First-principles data

compound & case & theory & remark & Y 3d5/2 relative binding energy (substrate line set to zero) [eV] \\
\hline
hydroxylated cubic bixbyite Y$_2$O$_3$(111) (3.1 bridging OH/nm²) & surface Y atom (bonded to 5 O; 1.2 Å below the surface's top heavy atom; one of 3 alike) & HSE06 ΔSCF on r2SCAN+rVV10 geometries & its lab check passed, but had no case like this; less sure for a transition metal in a compound & 0.12 \\